| Formula | Space group | Functional | Result |
|---|---|---|---|
| ReTa2Tc | Fm-3m | DFT-PBEsol | phonon-limited electrical resistivity at 300 K in the lowest-resistivity direction 3.94 μΩ·cm; maximum-to-minimum directional resistivity ratio 1.00; phonon-limited electrical resistivity at 77 K from the Ziman formula 0.51 μΩ·cm; phonon-limited TCR at 300 K 0.372 % per K; Drude relaxation time at 300 K 43.5 fs; DFT-PBEsol intraband plasma frequency 5.34 eV |
| AsSTh2 | R-3m | DFT-r2SCAN | phonon-limited electrical resistivity at 300 K in the lowest-resistivity direction 19.83 μΩ·cm; maximum-to-minimum directional resistivity ratio 1.10; phonon contribution to the resistivity at 77 K (Ziman formula, r2SCAN meta-GGA) 4.01 μΩ·cm; r2SCAN relative temperature coefficient of the electron-phonon resistivity, d(ln ρ)/dT, at 300 K 0.35 % per K; Drude momentum relaxation time at T = 300 K calculated with r²SCAN 10.3 fs; intraband plasma energy at the r2SCAN level 4.81 eV |
| PSiW2 | P-6m2 | DFT-PBEsol | phonon-limited electrical resistivity at 300 K in the lowest-resistivity direction 12.38 μΩ·cm; maximum-to-minimum directional resistivity ratio 1.42; line resistivity at 8 nm linewidth and 300 K (square cross-section) 23.0 μΩ·cm |
| Au2RbSb2Sr | P-3m1 | DFT-PBEsol | phonon-limited electrical resistivity at 300 K in the lowest-resistivity direction 14.25 μΩ·cm; maximum-to-minimum directional resistivity ratio 778.15; phonon-limited electrical resistivity at 77 K from the Ziman formula 4.42 μΩ·cm; phonon-limited TCR at 300 K 0.35 % per K; Drude relaxation time at 300 K 19.1 fs; DFT-PBEsol intraband plasma frequency 3.46 eV |